Computed values

Crystal & System & Method & Remark & Result \\
\hline
Rh(C2H5)(PF3)2 + H → Rh(PF3)2 + C2H6 reaction with all species adsorbed on Al/Rh-terminated RhAl(110) & - & harmonic transition-state theory on rev-vdW-DF2 & this method missed its lab check on barriers & log10 of the forward rate constant in s⁻¹ (200 °C, per site at unit coverages) 8.5; log10 of the forward rate constant in s⁻¹ (300 °C, per site at unit coverages) 9.3; log10 of the forward rate constant in s⁻¹ (400 °C, per site at unit coverages) 9.8; log10 of the backward rate constant in s⁻¹ (300 °C, per site at unit coverages) 2.4 \\
dissociation step *CHCHO → *HCO + *CH on the (111) facet of Ir & - & harmonic transition-state theory on r²SCAN+rVV10//rev-vdW-DF2 & the same calculation in rev-vdW-DF2 missed its lab check on barriers & log10 of the forward rate constant in s⁻¹ (200 °C) 7.2; log10 of the forward rate constant in s⁻¹ (300 °C) 8.2; log10 of the forward rate constant in s⁻¹ (400 °C) 8.9; log10 of the backward rate constant in s⁻¹ (300 °C, per site at unit coverages) 3.1 \\
*TaF5 + *AlCl3 → *AlCl3F + *TaF4 on Al-terminated Al3Ta(110) & - & harmonic transition-state theory on r²SCAN+rVV10//rev-vdW-DF2 & the same calculation in rev-vdW-DF2 missed its lab check on barriers & log10 of the forward rate constant in s⁻¹ (200 °C, per site at unit coverages) 9.5; log10 of the forward rate constant in s⁻¹ (300 °C, per site at unit coverages) 10.0; log10 of the forward rate constant in s⁻¹ (400 °C, per site at unit coverages) 10.4; log10 of the backward rate constant in s⁻¹ (300 °C, per site at unit coverages) 8.0 \\
surface step CH3CHO* + O* → CH3CO* + OH* on the (110) face of tungsten & - & harmonic transition-state theory on rev-vdW-DF2 & this method missed its lab check on barriers & log10 of the forward rate constant in s⁻¹ (200 °C, per site at unit coverages) -2.4; log10 of the forward rate constant in s⁻¹ (300 °C, per site at unit coverages) 0.3; log10 of the forward rate constant in s⁻¹ (400 °C, per site at unit coverages) 2.2; log10 of the backward rate constant in s⁻¹ (300 °C, per site at unit coverages) 5.2 \\
the reaction cyclo[C(CHCH2)CHCHCHCH]* → cyclo[C(CHCH)CHCHCHCH]* + H* on Co(0001) & - & harmonic transition-state theory on r²SCAN+rVV10//rev-vdW-DF2 & the same calculation in rev-vdW-DF2 missed its lab check on barriers & log10 of the forward rate constant in s⁻¹ (200 °C) 8.2; log10 of the forward rate constant in s⁻¹ (300 °C) 9.0; log10 of the forward rate constant in s⁻¹ (400 °C) 9.7; log10 of the backward rate constant in s⁻¹ (300 °C, per site at unit coverages) 7.2 \\
*CH2NH → *CH2N + *H over Mo(111) & - & harmonic transition-state theory on rev-vdW-DF2 & this method missed its lab check on barriers & log10 of the forward rate constant in s⁻¹ (200 °C) 3.4; log10 of the forward rate constant in s⁻¹ (300 °C) 5.1; log10 of the forward rate constant in s⁻¹ (400 °C) 6.3; log10 of the backward rate constant in s⁻¹ (300 °C, per site at unit coverages) 0.9; log10 of the reaction probability per collision from the gas (300 °C) 0.0 \\
cyclo[CH2CH2CH2CHCH]* + * → cyclo[CH2CH2CHCHCH]* + H* over Rh(211) & - & harmonic transition-state theory on optB88-vdW//rev-vdW-DF2 & the same calculation in rev-vdW-DF2 missed its lab check on barriers & log10 of the forward rate constant in s⁻¹ (200 °C) 11.2; log10 of the forward rate constant in s⁻¹ (300 °C) 11.5; log10 of the forward rate constant in s⁻¹ (400 °C) 11.8; log10 of the backward rate constant in s⁻¹ (300 °C, per site at unit coverages) 7.0; log10 of the reaction probability per collision from the gas (300 °C) 0.0 \\
SiH2I2(a) → SiH2I(a) + I(a) step on the C49-TiSi2(021) slab terminated by Si (bulk cell with a < c < b) & - & harmonic transition-state theory on rev-vdW-DF2 & this method missed its lab check on barriers; it probably has a faster way to split; the saddle is mainly another motion than the bond's breaking; further bonds break past the saddle & log10 of the forward rate constant in s⁻¹ (200 °C) 12.1; log10 of the forward rate constant in s⁻¹ (300 °C) 12.1; log10 of the forward rate constant in s⁻¹ (400 °C) 12.1; log10 of the backward rate constant in s⁻¹ (300 °C, per site at unit coverages) -1.5; log10 of the reaction probability per collision from the gas (300 °C) -0.8 \\
surface step CH3C(CH)C(CH2)CH3* + O* → CH3C(C)C(CH2)CH3* + OH* on the (0001) face of ruthenium & - & harmonic transition-state theory on r²SCAN+rVV10//rev-vdW-DF2 & the same calculation in rev-vdW-DF2 missed its lab check on barriers & log10 of the forward rate constant in s⁻¹ (200 °C, per site at unit coverages) -2.2; log10 of the forward rate constant in s⁻¹ (300 °C, per site at unit coverages) 0.5; log10 of the forward rate constant in s⁻¹ (400 °C, per site at unit coverages) 2.5; log10 of the backward rate constant in s⁻¹ (300 °C, per site at unit coverages) 3.9 \\
surface reaction CH(ads) + O(ads) → OH(ads) + C(ads) on Pt(111) & - & harmonic transition-state theory on RPBE//rev-vdW-DF2 & - & log10 of the forward rate constant in s⁻¹ (200 °C, per site at unit coverages) -6.6; log10 of the forward rate constant in s⁻¹ (300 °C, per site at unit coverages) -3.1; log10 of the forward rate constant in s⁻¹ (400 °C, per site at unit coverages) -0.6; log10 of the backward rate constant in s⁻¹ (300 °C, per site at unit coverages) 1.1 \\
reaction Al(Me-amd)Cl* → Al(Me-amd)* + Cl* on Al-terminated θ-CuAl2(001) & Me-amd: N,N'-dimethylacetamidinate & harmonic transition-state theory on optB88-vdW//rev-vdW-DF2 & the same calculation in rev-vdW-DF2 missed its lab check on barriers & log10 of the forward rate constant in s⁻¹ (200 °C) 4.5; log10 of the forward rate constant in s⁻¹ (300 °C) 6.0; log10 of the forward rate constant in s⁻¹ (400 °C) 7.0; log10 of the backward rate constant in s⁻¹ (300 °C, per site at unit coverages) 9.1 \\
SiClF* ⟶ SiF* + Cl* at the Si-terminated (011) facet of IrSi (lattice constants b < a < c) & - & harmonic transition-state theory on RPBE//rev-vdW-DF2 & - & log10 of the forward rate constant in s⁻¹ (200 °C) 8.7; log10 of the forward rate constant in s⁻¹ (300 °C) 9.4; log10 of the forward rate constant in s⁻¹ (400 °C) 9.9; log10 of the backward rate constant in s⁻¹ (300 °C, per site at unit coverages) 8.2 \\